Computed values

| crystal | symmetry | system | theory | remark | average volume per atom [Å^3/atom] |
|---|---|---|---|---|---|
| Au3Ta4ZnZr4 | I4mm | - | PBEsol | - | 18.5 |
| Ga2MgN4Sn | I-42m | - | LDA | - | 12.3 |
| CSi3 | R3m | under 10 GPa | Tersoff (force field) | - | 13.6 |
| Nb2Ru | I4/mmm | - | PBEsol | - | 16.2 |
| F | I4/m | - | LDA | - | 12.5 |
| PdV2 | P4/nmm | - | PET-OMat-S (machine-learned potential) | - | 14.1 |
| Mg6O3SSe2 | P1 | (100)-plane biaxial strain: +3% | r2SCAN+rVV10 | - | 17.8 |
| Ga2AlB2N5 | Imm2 | at 2 GPa | rVV10 | - | 9.0 |
| Cl4FrK3 | Cmmm | - | HISS+SOC | - | 35.0 |
| AgGaMg6 | I4/mmm | - | r2SCAN | - | 20.5 |
| cesium hexafluoroiodate(V) | R-3 | (10-10)-plane biaxial strain: -1% | PET-MAD-S 1.6 (machine-learned potential) | - | 18.5 |
| Ge2HfO8Zr | Immm | under 5 GPa | SG4 | - | 10.8 |
| O4SiSn | P2221 | - | r2SCAN+rVV10 | - | 16.9 |
| As2Ba4BrH | R-3m | - | SevenNet-0 (machine-learned potential) | doubtful: it relaxed to a cell whose proportions differ from the given one's by over 8% | 35.2 |
| Ag4Hf4Sc3Y | Cm | - | r2SCAN | - | 21.3 |
| LaC3O6H3 | R3m | - | SevenNet-0 (machine-learned potential) | - | 11.0 |